Compound, System, Method, Remark, "Energy of molecular adsorption, with negative values meaning bound [eV]"
disordered RuO2 adlayer on Ru(0001) with surface OH coverage of 3.8 per nm² (model of native RuOx on Ru), "tetrakis(dimethylamido)hafnium adsorbed on a full inhibitor layer of acetylacetone (enol) (bound by Hacac + OH* → C5H7O2* + H2O; 2.5 per nm²), less one molecule per cell,, 1.57 nm² cell", r2SCAN+rVV10, not checked against measurements; one patch of a glass that a learned potential made, -1.51
amorphous HfO2 surface with an OH density of 6.7 nm⁻², "tetraisopropoxohafnium adsorbed on a full inhibitor layer of bis(dimethylamino)dimethylsilane (bound by SiMe2(NMe2)2 + H* → SiC4H12N* + C2H7N; 1.7 per nm²), 1.19 nm² cell", ωB97M-V//r2SCAN+rVV10, not checked against measurements; crowded by its periodic images; one patch of a glass that a learned potential made, -1.14
"methylated amorphous SiO2 (a model of SiOCH), with 2.8 Si-CH3 and 1.4 OH per nm²", "Si(NCO)4 adsorbed on a full inhibitor layer of (dimethylamino)trimethylsilane (bound by SiMe3(NMe2) + H* → SiC3H9* + C2H7N; 0.7 per nm²), 1.45 nm² cell", r2SCAN+rVV10, not checked against measurements; one patch of a glass that a learned potential made; the slab may have a lower form, -0.77
bare ruthenium(0001), "(cyclopentadienyl)tris(dimethylamido)hafnium adsorbed on a full inhibitor layer of benzenethiol (bound by PhSH → C6H5S* + ½ H2; 1.9 per nm²), less one molecule per cell,, 1.57 nm² cell", optB88-vdW//r2SCAN+rVV10, "not checked against measurements; the inhibitors move aside, over an unknown barrier", -1.54
clean TiN (100) facet, "HfCl4 adsorbed on a full inhibitor layer of bis(dimethylamino)dimethylsilane (bound by SiMe2(NMe2)2 → SiC4H12N* + C2H6N*; 1.1 per nm²), less one molecule per cell,, 1.78 nm² cell", rev-vdW-DF2//r2SCAN+rVV10, not checked against measurements, -3.28
bare tungsten(110), "trichloro(cyclopentadienyl)hafnium adsorbed on a full inhibitor layer of aniline (bound by aniline → C6H6N* + ½ H2; 2.7 per nm²), less one molecule per cell,, 1.48 nm² cell", optB88-vdW//r2SCAN+rVV10, not checked against measurements, -1.52
dimerized Si(100)-(2×1) slab bearing one NH2 per dimer along one side of the row and one H per dimer along the other, "tetrakis(dimethylamido)hafnium adsorbed on a full inhibitor layer of butanethiol (bound by BuSH + NH2* → C4H9S* + NH3; 3.4 per nm²), 1.18 nm² cell", HSE06-D3(BJ)//r2SCAN+rVV10, not checked against measurements, -0.69
bare cobalt(0001), "bis(cyclopentadienyl)cobalt adsorbed on a full inhibitor layer of acetic acid (bound by AcOH → C2H3O2* + ½ H2; 6.8 per nm²), less one molecule per cell,, 1.47 nm² cell", rev-vdW-DF2//r2SCAN+rVV10, "not checked against measurements; its electronic state is in doubt; the inhibitors move aside, over an unknown barrier", -0.70
bare copper(111), "triisobutylaluminium adsorbed on a full inhibitor layer of aniline (bound by aniline → C6H6N* + ½ H2; 5.4 per nm²), 1.48 nm² cell", rev-vdW-DF2//r2SCAN+rVV10, not checked against measurements, -0.63
"model of the native oxide film on cobalt, wurtzite CoO(0001) with bridging OH at a surface density of 5.7 nm⁻²", "H2O adsorbed on a full inhibitor layer of butylphosphonic acid (bound by BuPO3H2 → PC4H10O3* + H*; 2.8 per nm²), 1.40 nm² cell", HSE06-D3(BJ)//r2SCAN+rVV10, r2SCAN+rVV10 missed its lab check on layers' densities and losses; includes a rearrangement of the surface, -0.36
bare Mo(110), "(tert-butylimido)tris(dimethylamido)tantalum adsorbed on a full inhibitor layer of aniline (bound by aniline → C6H6N* + ½ H2; 2.6 per nm²), less one molecule per cell,, 1.54 nm² cell", r2SCAN+rVV10, not checked against measurements; its electronic state is in doubt, -1.16
amorphous Si3N4 surface with 4.3 NH2 nm⁻² and 4.3 NH nm⁻², "bis(ethylcyclopentadienyl)ruthenium adsorbed on a full inhibitor layer of pinacolborane (bound by HBpin + H* → BC6H12O2* + H2; 1.7 per nm²), 1.16 nm² cell", r2SCAN+rVV10, not checked against measurements; one patch of a glass that a learned potential made; the slab has a lower form, -0.74